crystal & space group & system & functional & result \\
\hline
AlInS3 & R3m & - & RPA@r2SCAN & enthalpy of formation -1.06 eV/atom \\
magnesium gallium selenide & P-42m & same cell size and shape as MgIn2Se4 & r²SCAN & electron effective mass 0.16 m_e \\